| crystal | space group | system | theory | remark | relative energy vs. the Cm ordering with 54% heteroatomic pairs [meV per atom] |
|---|---|---|---|---|---|
| CaCu₂SiSe₃Te | Amm2 | Cm-ordered, unlike-pair fraction 41% | r2SCAN | doubtful: it includes the strain energy of another functional's geometry | 4.577 |